Calculated properties

crystal; symmetry; theory; result
CsRbAuCl; R3m; hybrid DFT (HSE06); "calculated least direct gap 3.63 eV; calculated band gap with spin-orbit coupling 3.28 eV; calculated least direct gap with spin-orbit coupling 3.58 eV"
MgNiF4; I41md, no. 109; hybrid DFT (HSE06); calculated least direct gap 6.36 eV